Simulation summary

[r2SCAN] amorphous InGaZnO4 (cooled at 270 K/ps), Ga atom (bonded to 4 O; 3.36 Å from the defect) at interstitial H (charge +1; as a hydroxyl; nearest metals Zn at 2.6 Å, In at 2.6 Å, In at 2.7 Å, Ga at 3.4 Å and Ga at 3.4 Å) (remark: such values missed their lab check; a learned potential made the glass; the sign means little, as η is near 1): C_Q (e²qQ/h) of ⁷¹Ga = 12.6 MHz, asymmetry parameter of the nuclear quadrupole interaction = 0.95
[r2SCAN with semicore states] amorphous gallium-zinc oxide (5:1 Ga:Zn), Ga atom (bonded to 5 O at 1.86 to 1.97 Å), sample 2, generated by quenching, no defect introduced (remark: such values missed their lab check; a learned potential made the glass): C_Q (e²qQ/h) of ⁷¹Ga = -12.5 MHz
[r2SCAN] amorphous In-Ga-Zn oxide (In:Ga:Zn = 2:2:1), Ga atom (bonded to 5 O at 1.82 to 2.23 Å), defect-free, quenched sample 7 (remark: such values missed their lab check; a learned potential made the glass): C_Q (e²qQ/h) of ⁷¹Ga = -28.0 MHz, asymmetry parameter of the nuclear quadrupole interaction = 0.23
[HSE06 on r2SCAN geometries] amorphous indium-gallium oxide (1:5 In:Ga), Ga atom (bonded to 4 O at 1.84 to 1.89 Å) (the higher in coupling of 2 such), sample 1, generated by quenching, no defect introduced (remark: such values missed their lab check; a learned potential made the glass): C_Q (e²qQ/h) of ⁷¹Ga = 10.3 MHz
[HSE06 on r2SCAN geometries] glassy Ga2O3, Ga atom (neighbours O at 1.88, 1.91, 1.97 and 2.35 Å; H at 1.54 Å; nearest metal Ga at 3.08 Å; 1.54 Å from the defect) at an O vacancy holding one H (charge -1; as H on metal; the missing O was bonded to 3 Ga; nearest metals Ga at 1.7 Å, Ga at 1.9 Å, Ga at 2.3 Å, Ga at 3.4 Å and Ga at 3.6 Å) (remark: such values missed their lab check; a learned potential made the glass; metals trap two of the electrons, and in HSE06 such forms are almost never as stable as charge +1; the sign means little, as η is near 1): C_Q (e²qQ/h) of ⁷¹Ga = -32.8 MHz, asymmetry parameter of the nuclear quadrupole interaction = 0.91
[HSE06 on r2SCAN geometries] non-crystalline In–Ga–Zn oxide with [In]:[Ga]:[Zn] = 3:1:1, Ga atom (bonded to 5 O; 3.91 Å from the defect) at an O vacancy holding one H (charge +1; as H on metal; the missing O was bonded to 2 In and 1 Zn; nearest metals In at 1.8 Å, Zn at 1.9 Å, In at 2.1 Å, In at 3.3 Å and Zn at 3.4 Å) (remark: such values missed their lab check; a learned potential made the glass; includes a lasting rearrangement of the glass): C_Q (e²qQ/h) of ⁷¹Ga = 18.5 MHz
[r2SCAN] amorphous In-Ga-Zn oxide (In:Ga:Zn = 2:3:1), Ga atom (bonded to 5 O; 3.61 Å from the defect) at an O vacancy holding one H (charge +1; as H on metal; the missing O was bonded to 2 In and 1 Ga; nearest metals Ga at 1.7 Å, In at 2.1 Å, In at 3.3 Å, In at 3.5 Å and Ga at 3.6 Å) (remark: such values missed their lab check; a learned potential made the glass): C_Q (e²qQ/h) of ⁷¹Ga = 21.4 MHz, asymmetry parameter of the nuclear quadrupole interaction = 0.68
[LAK on r2SCAN geometries] non-crystalline In–Ga–Zn oxide with [In]:[Ga]:[Zn] = 1:1:2, Ga atom (bonded to 4 O; 2.81 Å from the defect) at an O vacancy holding two H (charge +2; as one H on metal and a hydroxyl; the missing O was bonded to 1 In and 3 Zn; nearest metals Zn at 2.0 Å, Zn at 2.0 Å, In at 2.1 Å, Zn at 2.4 Å and Zn at 3.6 Å) (remark: such values missed their lab check; a learned potential made the glass): C_Q (e²qQ/h) of ⁷¹Ga = -28.0 MHz
[r2SCAN] non-crystalline In–Ga–Zn oxide with [In]:[Ga]:[Zn] = 1:4:1, Ga atom (bonded to 4 O; 2.84 Å from the defect) at an O vacancy holding one H (charge +1; as H on metal; the missing O was bonded to 3 Ga; nearest metals Ga at 1.8 Å, Ga at 2.0 Å, Ga at 2.1 Å, Ga at 2.8 Å and Ga at 3.4 Å) (remark: such values missed their lab check; a learned potential made the glass): C_Q (e²qQ/h) of ⁷¹Ga = -15.4 MHz, asymmetry parameter of the nuclear quadrupole interaction = 0.11
[r2SCAN] non-crystalline In–Ga–Zn oxide with [In]:[Ga]:[Zn] = 1:3:2, Ga atom (bonded to 4 O; 3.32 Å from the defect) at an O vacancy holding one H (charge +1; as H on metal; the missing O was bonded to 2 Ga and 1 Zn; nearest metals Ga at 1.7 Å, Zn at 1.9 Å, Ga at 2.1 Å, Ga at 2.9 Å and In at 3.5 Å) (remark: such values missed their lab check; a learned potential made the glass): C_Q (e²qQ/h) of ⁷¹Ga = 16.9 MHz, asymmetry parameter of the nuclear quadrupole interaction = 0.52
[r2SCAN] non-crystalline In–Ga–Zn oxide with [In]:[Ga]:[Zn] = 10:1:1, Ga atom (neighbours O at 1.79, 1.84 and 1.85 Å; H at 1.63 Å; nearest metal In at 3.11 Å; 1.63 Å from the defect) at an O vacancy holding one H (charge +1; as H on metal; the missing O was bonded to 2 In and 1 Ga; nearest metals Ga at 2.0 Å, In at 2.4 Å, In at 2.7 Å, In at 3.1 Å and In at 3.3 Å) (remark: such values missed their lab check; a learned potential made the glass; the sign means little, as η is near 1): C_Q (e²qQ/h) of ⁷¹Ga = 8.6 MHz, asymmetry parameter of the nuclear quadrupole interaction = 0.92
[LAK on r2SCAN geometries] non-crystalline In–Ga–Zn oxide with [In]:[Ga]:[Zn] = 3:1:2, Ga atom (bonded to 6 O; to 5 O without the defect; 3.93 Å from the defect) at interstitial H (charge -1; as H on metal; nearest metals Zn at 1.7 Å, Zn at 1.7 Å, In at 3.0 Å, In at 3.2 Å and Ga at 3.3 Å) (remark: such values missed their lab check; a learned potential made the glass; the structure isn't a minimum in HSE06; usually not the lowest form at this charge; includes a lasting rearrangement of the glass): C_Q (e²qQ/h) of ⁷¹Ga = 10.7 MHz